DFT results

[DFT-PBEsol] Ta6Nb2CN3 (P2/m, #10), neutral antisite tantalum on the niobium sublattice, pure-element reservoirs, 24-atom supercell: formation energy E_f = 0.0 eV
[DFT-r2SCAN] Rb2AgCl7 (C2/m, #12), neutral vacancy on the chlorine sublattice (next to 2 Cl), pure-element reservoirs, 40-atom supercell: formation energy E_f = 1.3 eV
[DFT-HSE06] TaRu5Al4 (P4/mmm, #123), neutral antisite aluminum on the tantalum sublattice, pure-element reservoirs, 40-atom supercell (remark: doubtful: it includes the strain energy of another functional's geometry): formation energy E_f = 0.0 eV
[r2SCAN+SOC] ThRuSi3 (I4mm, #107), neutral antisite ruthenium on the thorium sublattice, pure-element reservoirs, 25-atom supercell (remark: doubtful: it includes the strain energy of another functional's geometry): formation energy E_f = 4.2 eV
[PET-OMat-S (machine-learned potential)] Mo2RuNiSi2 (R3m, #160), neutral vacancy on the ruthenium sublattice, pure-element reservoirs, 24-atom supercell: formation energy E_f = 1.6 eV
[OFR2] TiTaGe (P31m, #157), neutral vacancy on the titanium sublattice, pure-element reservoirs, 27-atom supercell (remark: doubtful: it includes the strain energy of another functional's geometry): formation energy E_f = 1.3 eV
[rVV10] Sc2Br2Cl (C2/m, #12), neutral interstitial lithium, pure-element reservoirs, 30-atom supercell: formation energy E_f = -0.5 eV
[r2SCAN-L] Li2SrSiO4 (I-42m, #121), neutral oxygen self-interstitial, pure-element reservoirs, 32-atom supercell (remark: doubtful: it includes the strain energy of another functional's geometry): formation energy E_f = 1.5 eV
[DFT-r2SCAN] Mg2RhAl4Ge2 (C2/m, #12), neutral vacancy on the germanium sublattice, pure-element reservoirs, 36-atom supercell: formation energy E_f = 1.8 eV
[DFT-PBEsol] La5Pd2Au (I4/mcm, #140), neutral vacancy on the gold sublattice, pure-element reservoirs, 32-atom supercell: formation energy E_f = 2.3 eV
[rVV10] TaPt2SSe5 (Cm, #8), neutral vacancy on the platinum sublattice (next to 1 S and 5 Se), pure-element reservoirs, 36-atom supercell (remark: doubtful: a reported test of magnetic order or of stability may not show what is said of it): formation energy E_f = 1.0 eV
[DFT-PBEsol] SrPb2SnTe4 (P4/mmm, #123), neutral vacancy on the strontium sublattice, pure-element reservoirs, 32-atom supercell: formation energy E_f = 4.7 eV
[vdW-DF-C09] Ru5CuAl6 (Immm, #71), neutral interstitial nitrogen, pure-element reservoirs, 24-atom supercell (remark: doubtful: it includes the strain energy of another functional's geometry): formation energy E_f = 0.6 eV
[DFT-HSE06] ZrNb2MoS8 (P3m1), neutral Mo-on-S antisite (site 4 of 8), 36-atom cell, from the pure elements (remark: doubtful: it includes the strain energy of another functional's geometry): formation energy E_f = 3.5 eV
[DFT-HSE06] Pb5ZnS5Te (P1, #1), neutral vacancy on the sulfur sublattice (site 1 of 5), pure-element reservoirs, 24-atom supercell (remark: doubtful: it includes the strain energy of another functional's geometry): formation energy E_f = 2.0 eV
[MS1] VRuCoSi3 (R3m, #160), neutral antisite ruthenium on the cobalt sublattice, pure-element reservoirs, 24-atom supercell (remark: doubtful: it includes the strain energy of another functional's geometry): formation energy E_f = 0.4 eV
[r2SCAN+D3(BJ)-ATM] ordered Mg0.25Cd0.125Zn0.625O (P3m1, #156), neutral antisite cadmium on the zinc sublattice (site 3 of 5), pure-element reservoirs, 64-atom supercell: formation energy E_f = 1.1 eV
[vdW-DF-cx] IrPd2Te6 (P-31m, #162), neutral vacancy on the palladium sublattice, pure-element reservoirs, 27-atom supercell (remark: doubtful: it includes the strain energy of another functional's geometry): formation energy E_f = 1.3 eV
[DFT-PBEsol] Bi4Sb2SeTe8, neutral vacancy on the bismuth sublattice (next to 2 Se and 4 Te) in a sheet, pure-element reservoirs, 30-atom supercell (remark: doubtful: the cell, or its vacuum, may be too small for this result): formation energy E_f = 2.0 eV
[DFT-r2SCAN] La9In3C2 (P-3m1), neutral C vacancy, 28-atom cell, from the pure elements: formation energy E_f = 1.2 eV
[DFT-r2SCAN] Pd3Ag (Cmmm, #65), neutral antisite silver on the palladium sublattice (next to 2 Ag and 10 Pd), 32-atom simulation cell, Ag-rich chemical potentials: formation energy E_f = -0.1 eV
[MS-PBEl] Ni4AuGa3 (P4/mmm), neutral Au-on-Ga antisite (site 1 of 3), 32-atom cell, from the pure elements (remark: doubtful: it includes the strain energy of another functional's geometry): formation energy E_f = 0.8 eV
[r2SCAN+rVV10] MoIr2Al8 (Immm, #71), neutral vacancy on the molybdenum sublattice, pure-element reservoirs, 44-atom supercell: formation energy E_f = 1.2 eV
[PET-OMat-S (machine-learned potential)] MgRh2Ga4 (P42/mnm, #136), neutral vacancy on the rhodium sublattice, pure-element reservoirs, 28-atom supercell: formation energy E_f = 2.1 eV
[rVV10] TaTe3 (P21/m), neutral Te vacancy (site 5 of 6), 32-atom cell, Ta-rich (remark: doubtful): formation energy E_f = 1.8 eV
[DFT-r2SCAN] TiMo5Al2 (R-3m), neutral Al vacancy, 32-atom cell, from the pure elements (remark: doubtful): formation energy E_f = 0.6 eV
[OFR2] ordered Cd0.5Hg0.5S0.25Se0.75 (Pm, #6), neutral vacancy on the mercury sublattice (next to 4 Se), pure-element reservoirs, 32-atom supercell (remark: doubtful: it includes the strain energy of another functional's geometry): formation energy E_f = 2.4 eV
[PET-OMat-S (machine-learned potential)] AlPSiS, neutral vacancy on the silicon sublattice in a sheet, pure-element reservoirs, 48-atom supercell: formation energy E_f = 1.4 eV
[DFT-r2SCAN] LuH3 (P-3c1), neutral H vacancy (next to 6 H and 3 Lu), 24-atom cell, H-rich (remark: doubtful: the cell isn't fully relaxed): formation energy E_f = 1.2 eV
[OFR2] Hf2GeAs3 (P-4m2, #115), neutral vacancy on the hafnium sublattice, pure-element reservoirs, 24-atom supercell (remark: doubtful: it includes the strain energy of another functional's geometry): formation energy E_f = 4.6 eV
[r2SCAN+D3(BJ)] SnPt2S4Se2 (P3m1), neutral Se-on-Sn antisite, 36-atom cell, from the pure elements: formation energy E_f = 2.1 eV
[DFT-r2SCAN] 2H-AgNiO2 (P63/mmc, #194), neutral interstitial fluorine, pure-element reservoirs, 32-atom supercell (remark: doubtful: the cells may differ in a second way, such as a distortion that only some of them made, so their differences needn't come from the stated change): formation energy E_f = 0.8 eV